First-principles data

Task: estimate the r2SCANh result for ordered CuAlTe0.5Se1.5 in C2.
Answer: calculated lowest direct bandgap 2.07 eV, calculated electronic band gap Eg with SOC included 2.02 eV, density ρ 4.93 g cm⁻³ and energy relative to competing phases 16 meV/atom

Task: estimate the DFT-r2SCAN result for FeCo5Al4 (11-20) in R-3m.
Answer: electron work function 4.84 eV